DFT results

β-Ga2O3 (C2/m) with Lu on 8.33% of the Ga sites (3.2×10²¹ cm⁻³), periodic array of neutral dopants, site beside 6 O, at the undoped r2SCAN lattice, site symmetry m
functional: DFT-r2SCAN
remark: not checked against measurements
mean nearest-neighbor distance of Lu: 2.150 Å
shortest nearest-neighbor distance of Lu: 2.079 Å
longest nearest-neighbor distance of Lu: 2.223 Å
displacement of Lu from the lattice site: 0.14 Å
mean nearest-neighbor distance of the replaced atom in the undoped host: 1.998 Å